GaGe2Si (P1), ordered, space group P1, 62% unlike pairs / PBE+D3(BJ) (remark: doubtful: it includes the strain energy of another functional's geometry) / energy relative to the P2 order -1.829 meV/atom